First-principles data

Formula  Space group  Case  Method  Remark  Result
protonolysis reaction NbF5(g) + HCOOH(g) → Nb(HCOO)F4(g) + HF(g)  -  -  CCSD(T)//ωB97X-D3(BJ)  the same calculation in ωB97M-V missed its lab check on transition metals' reaction enthalpies  H(products) − H(reactants) at 298 K -4.2 kJ/mol
a free-standing (001) film of 6 cation layers cut from antipolar orthorhombic (Pbca) HfO2  -  indexed on a 10.0 × 5.2 × 5.0 Å cell, with 2 H2O taken up on each face per 52 Å² cell  r2SCAN on r2SCAN+rVV10 geometries  not checked against measurements; sensitive to the arrangement of H  abs(E_vac(top face) − E_vac(bottom face)) 0.39 eV
Si3N4(0001) (β phase, NH2: 6.0 nm⁻², NH: 6.0 nm⁻²)  -  surface N atom (bonded to 2 H and Si, and to Al of the adsorbate; donating 2 H bonds to N; 0.1 Å below the adsorbate-free surface's top heavy atom) beside intact adsorbed AlCl3, coverage 0.67 per nm²  r2SCAN on r2SCAN+rVV10 geometries  -  ground-state q_Bader(N) -1.79 e; atoms-in-molecules (AIM) charge on N with the core vacancy present and its charge counted -1.53 e
formation of MoO* and (CH3)3CN* from MoO((CH3)3CN)* on the (321)-oriented Mo surface  -  -  harmonic transition-state theory on r2SCAN+rVV10//rev-vdW-DF2  the same calculation in rev-vdW-DF2 missed its lab check on barriers  log10 of the rate constant of the forward reaction in s⁻¹ at 200 °C 4.1; log10 of the rate constant of the forward reaction in s⁻¹ at 300 °C 5.7; log10 of the rate constant of the forward reaction in s⁻¹ at 400 °C 6.8; log10 of the reverse rate constant in s⁻¹ at 300 °C, per site at unit coverages 5.7
the gas-phase dissociative ionization e⁻ + MoCpBr2 → MoCpBr + Br⁺ + 2 e⁻  -  -  r2SCAN-D4//ωB97X-D3(BJ)  not checked against measurements  0 K thermochemical threshold energy 15.33 eV
a free-standing (111) film of 5 cation layers cut from cubic P-43m ZrO2  -  at -6% biaxial strain, bare, held to its symmetry  LDA on r2SCAN+rVV10 geometries  not checked against measurements; keeps its phase only while its symmetry is held  vacuum level of the positively polarized surface relative to the negatively polarized surface -0.16 eV
SiCl3I* → SiCl3* + I* on the Si-terminated tetragonal MoSi2(112) surface  -  -  harmonic transition-state theory on r2SCAN+rVV10//rev-vdW-DF2  the same calculation in rev-vdW-DF2 missed its lab check on barriers  log10 of the rate constant of the forward reaction in s⁻¹ at 200 °C 7.2; log10 of the rate constant of the forward reaction in s⁻¹ at 300 °C 8.2; log10 of the rate constant of the forward reaction in s⁻¹ at 400 °C 8.8; log10 of the reverse rate constant in s⁻¹ at 300 °C, per site at unit coverages -6.9; log10 of the fraction of gas-phase collisions with the surface that lead to reaction at 300 °C -4.3
the aqueous conversion of [Zr(H3SiO4)(OH)4(H2O)]⁻ (distorted octahedral, singlet, ligand bound by 1 O, protonated at O ×3) to [Zr(H3SiO4)(OH)4]⁻ (trigonal bipyramidal, singlet, ligand bound by 1 O, protonated at O ×3)  -  balanced by liquid water; ligand, in any protonation state: silicate  r2SCAN-D4/SMD//B3LYP-D4 with no outer waters  not checked against measurements  standard free energy change ΔG° at 25 °C 5.2 kJ/mol
CdTe  F-43m, #216  Zn substituting for Cd at the (111) coherent twin boundary, a rotation twin, charge 0  DFT-r2SCAN  not checked against measurements  segregation energy at the site closest to the fault plane (negative = bound) 0.009 eV; minimum segregation energy among sites near the fault, negative if attractive 0.001 eV; Δγ per 1% of sites (dilute random solution estimate) 0.0 mJ/m²
amorphous multicomponent oxide with In, Ga and Zn cations in a mole ratio of 2:1:2  -  O atom (bonded to 2 Ga and 1 Zn; 2.61 Å from the defect) at interstitial H (charge +1; as a hydroxyl; nearest metals Ga at 2.3 Å, Zn at 2.4 Å, Ga at 2.5 Å, Ga at 2.9 Å and In at 3.3 Å)  DFT-r2SCAN  such values missed their lab check; a learned potential made the glass; includes a lasting rearrangement of the glass  ¹⁷O quadrupole coupling constant (C_Q) 5.22 MHz; quadrupole asymmetry parameter η 0.71
the aqueous cleavage of the Si-O bond of Si(OH)2F-OSiH3 (a cluster model of SiO2) by HF  -  3 further explicit waters, etchant at 1 mol/L, associative path  ωB97M-V/SMD//B3LYP-D4  this method missed its lab check; in ωB97M-V/SMD it lies below a neighboring minimum, so is no barrier from that side  ΔG‡(TS2, H transfer) measured from the separated reactants at 25 °C 33.0 kJ/mol
NiSi  Pnma, #62  Zn-for-Si substitution (Zn_Si), rich limits set by the pure elements or spontaneous vacancies, ignoring other compounds  PBEsol on r2SCAN geometries  not checked against measurements  Zn impurity formation energy in the Ni-rich limit, referenced to bulk Zn -0.46 eV; Zn impurity formation energy in the Si-rich limit, referenced to bulk Zn 0.72 eV
a shorted capacitor of wurtzite AlN (0001) between N-ended WN(0001) electrodes  -  8 cation planes thick, NiAs-type WN strained to fit the film, abrupt single-domain model  RPBE on r2SCAN+rVV10 geometries  not checked against measurements; an electrode reconstructed; sensitive to spin  out-of-plane electric field E_film (negative if opposed to the polarization P) 0.5 MV/cm
gaseous MoF(OH)  -  name: fluoro(hydroxo)molybdenum  CCSD(T)//ωB97X-D3(BJ)  not checked against measurements  vertical ionization potential 8.39 eV; first adiabatic ionization energy 7.84 eV; EA (vertical) 0.87 eV
BO* → B* + O* step on Si-terminated RhSi(011), a MnP-type structure indexed with b < a < c  -  -  rev-vdW-DF2  -  B-O bond length in the transition state (breaking bond) 2.62 angstrom; ν‡ (magnitude of the imaginary frequency, fixed slab) 90 cm^-1; net charge on the adsorbate at the saddle point (Bader partitioning) -1.70 e; ZPE correction to Ea,fwd -0.05 eV
aqueous-phase Si–Cl bond breaking by F⁻ attack on a Si(SiH3)3–Cl cluster representing silicon after halogen etching  -  1 further explicit water, etchant at 1 mol/L, associative path  ωB97M-V/SMD//B3LYP-D4  this method missed its lab check; with so few waters the separated reactants lie too high, so the etchant seems too reactive  G_rel of the reactant complex (RC) at 25 °C, with the infinitely separated reactants set to zero 18.7 kJ/mol; ΔG of the adduct intermediate with respect to the separate reactants at 25 °C -67.3 kJ/mol; free energy of the product complex with respect to the isolated reactants at 25 °C -72.7 kJ/mol